r2SCAN+rVV10 predicts that rhombohedral Nd(HCO2)3 in #160 (remark: 4f moments left out) has a magnetization M of 0.00 μB/atom.
r2SCAN predicts that hexagonal VWSe4 in #187 (remark: the magnetic order is undecided) has a magnetization M of 0.17 μB/atom.
r2SCAN gives tetragonal Sc2IrO6 in #136 a magnetization M of 0.00 μB/atom.
r2SCAN+rVV10 gives CrIn3Al8Sb12 in P1 (remark: the magnetic order is undecided) a magnetization M of 0.12 μB/atom.
r2SCAN+rVV10 gives cubic Ba2ZnTeO6 in #225 a magnetization M of 0.00 μB/atom.
HSE06+D3 gives monoclinic Sb3PSe6 in #11 a magnetization M of 0.00 μB/atom.
r2SCAN+rVV10 predicts that tetragonal ordered CdTe0.5Se0.5 in #115 has a magnetization M of 0.00 μB/atom.
HSE06+D3 predicts that orthorhombic Cu2GeTe2S in #36 has a magnetization M of 0.00 μB/atom.
r2SCAN gives rhombohedral Fe4Ir in #166 a magnetization M of 2.43 μB/atom.
B3LYP predicts that triclinic Cu8HfSi3S12 in #1 has a magnetization M of 0.00 μB/atom.
r2SCAN+rVV10 predicts that RuB26N27 in Cm (remark: the magnetic order is undecided) has a magnetization M of 0.02 μB/atom.
r2SCAN predicts that tetragonal Na5GdMo4O16 in #88 (remark: the magnetic order is undecided) has a magnetization M of 0.27 μB/atom.
r2SCAN gives triclinic CrZr15O32 in #1 (remark: the magnetic order is undecided) a magnetization M of 0.04 μB/atom.
r2SCANh predicts that tetragonal CaBe8Cd7Ge16P32 in #82 has a magnetization M of 0.00 μB/atom.
HSE06+D3 predicts that rhombohedral BiAlO3 in R3c has a magnetization M of 0.00 μB/atom.
r2SCAN+rVV10 gives tetragonal Al2SeS2 in #109 a magnetization M of 0.00 μB/atom.
r2SCAN predicts that LiN2 in P63/mmc has a magnetization M of 0.00 μB/atom.
HSE06+D3 predicts that triclinic CaSb2F12 in #2 has a magnetization M of 0.00 μB/atom.
r2SCAN+D4 predicts that tetragonal HfBi in #129 has a magnetization M of 0.00 μB/atom.
HSE06 predicts that MgSnSb2 in I-42d has a magnetization M of 0.00 μB/atom.
r2SCAN predicts that monoclinic Ca5Si2N6 in #12 has a magnetization M of 0.00 μB/atom.
r2SCAN predicts that orthorhombic Ca3C3Cl2 in #63 has a magnetization M of 0.00 μB/atom.
r2SCAN gives Ti2Co3Sn2 in R3m (remark: the magnetic order is undecided) a magnetization M of 0.00 μB/atom.
r2SCAN predicts that Sc3GaN in Pm-3m has a magnetization M of 0.00 μB/atom.